crystal & case & functional & remark & initial-state Ga 1s core-level shift (CLS) from the mean Ga binding energy in the defect-free film [eV] & defect-induced initial-state shift in the Ga 1s binding energy of the same atom [eV] \\
\hline
amorphous In-Ga-Zn-O (In:Ga:Zn = 1:1:2) & Ga atom (neighbours O at 1.77, 1.78 and 1.83 Å; nearest metal Ga at 2.90 Å; 2.96 Å from the defect) at an O vacancy (charge +2; the missing O was bonded to 1 In, 1 Ga and 2 Zn; nearest metals Zn at 2.4 Å, In at 2.5 Å, Zn at 2.7 Å, Zn at 2.9 Å and Ga at 3.0 Å) & r2SCAN & not checked against measurements; a learned potential made the glass; includes a lasting rearrangement of the glass; without the cell's charged background, about 0.2 eV higher per unit of positive charge; with the core hole its sign may differ & 1.08 & 1.07 \\
amorphous Ga-Zn oxide (Ga:Zn = 5:1) & Ga atom (with a share of the trapped electrons; neighbours O at 1.91, 1.96 and 1.99 Å; nearest metal Ga at 2.80 Å; 1.75 Å from the defect) at an O vacancy (charge 0; the missing O was bonded to 2 Ga and 2 Zn; nearest metals Ga at 1.5 Å, Ga at 1.7 Å, Zn at 2.5 Å, Zn at 2.6 Å and Ga at 3.3 Å) & r2SCAN & not checked against measurements; a learned potential made the glass; with the core hole its sign may differ & 0.65 & 0.11 \\
low-density a-InGaZnO$_4$ model with ρ = 4.75 g·cm⁻³ & Ga atom (bonded to 4 O; 4.00 Å from the defect) at an O vacancy (charge 0; the missing O was bonded to 3 In; nearest metals In at 1.8 Å, In at 1.9 Å, In at 2.3 Å, Ga at 3.2 Å and Zn at 3.6 Å) & r2SCAN & not checked against measurements; a learned potential made the glass; with the core hole its sign may differ & 0.20 & 0.07 \\
amorphous In-Ga-Zn-O (In:Ga:Zn = 3:1:1) & Ga atom (neighbours O at 1.86, 1.90, 1.97 and 2.03 Å; H at 1.67 Å; nearest metal Zn at 2.94 Å; 1.67 Å from the defect) at an O vacancy holding two H (charge +2; as one H on metal and a hydroxyl; the missing O was bonded to 3 In and 1 Ga; nearest metals Ga at 1.7 Å, In at 2.3 Å, In at 2.6 Å, In at 2.9 Å and In at 3.3 Å) & r2SCAN & not checked against measurements; a learned potential made the glass; without the cell's charged background, about 0.2 eV higher per unit of positive charge; with the core hole its sign may differ & 0.34 & 0.27 \\
amorphous In-Ga-Zn-O (In:Ga:Zn = 1:2:1) & Ga atom (bonded to 4 O; 3.48 Å from the defect) at an O vacancy holding two H (charge 0; as two H on metals; the missing O was bonded to 1 In, 2 Ga and 1 Zn; nearest metals Zn at 1.9 Å, Ga at 2.0 Å, In at 2.2 Å, Ga at 3.0 Å and Ga at 3.2 Å) & r2SCAN & not checked against measurements; a learned potential made the glass; includes a lasting rearrangement of the glass; with the core hole its sign may differ & -0.05 & -0.23 \\
amorphous In-Ga-Zn oxide (In:Ga:Zn = 1:3:2) & Ga atom (neighbours O at 1.80, 1.84, 1.86 and 1.87 Å; nearest metal Zn at 2.92 Å; 2.35 Å from the defect) at interstitial H (charge +1; as a hydroxyl; nearest metals Ga at 2.3 Å, Zn at 2.7 Å, In at 2.7 Å, Ga at 2.9 Å and In at 2.9 Å) & r2SCAN & not checked against measurements; a learned potential made the glass; without the cell's charged background, about 0.2 eV higher per unit of positive charge; with the core hole its sign may differ & 0.31 & 0.25 \\
amorphous In-Ga-Zn-O (In:Ga:Zn = 1:4:1) & Ga atom (bonded to 4 O; 3.34 Å from the defect) at an O vacancy holding one H (charge +1; as H on metal; the missing O was bonded to 1 In and 2 Ga; nearest metals Ga at 1.9 Å, In at 2.5 Å, Ga at 2.9 Å, Ga at 2.9 Å and Ga at 3.3 Å) & r2SCAN & not checked against measurements; a learned potential made the glass; without the cell's charged background, about 0.2 eV higher per unit of positive charge; with the core hole its sign may differ & -0.08 & 0.02 \\
amorphous In-Ga oxide (In:Ga = 3:1) & Ga atom (bonded to 4 O; 3.98 Å from the defect) at interstitial H (charge -1; as a hydroxyl; nearest metals In at 2.5 Å, In at 2.7 Å, In at 2.7 Å, In at 2.7 Å and In at 2.8 Å) & r2SCAN & not checked against measurements; a learned potential made the glass; it may ionize in a larger cell; metals trap two of the electrons, and in HSE06 such forms are almost never as stable as charge +1; without the cell's charged background, about 0.2 eV higher per unit of positive charge; with the core hole its sign may differ & -0.27 & -0.03 \\